Computed values

Within rev-vdW-DF2, AlCl4* on Al-terminated θ-CuAl2(001) (remark: some starts fell apart, so it may be short-lived) is found to have a shortest Al_ads–Al_surf distance of 2.62 Å, a smallest bond length between Cl of the adsorbate and Al of the surface of 2.28 Å and a d_max(Al-Cl) within the adsorbate of 2.51 Å. AlBr2Cl adsorbed on Al/Sc-terminated Al3Sc(111) was studied in rev-vdW-DF2, where its shortest Al_ads–Al_surf distance equals 2.62 Å, its smallest bond length between Al of the adsorbate and Sc of the surface equals 3.13 Å, its smallest bond length between Br of the adsorbate and Sc of the surface equals 2.81 Å, its smallest bond length between Br of the adsorbate and Al of the surface equals 3.00 Å, its d_max(Al-Br) within the adsorbate equals 2.57 Å and its d(Al–Cl) in the adsorbate equals 2.13 Å.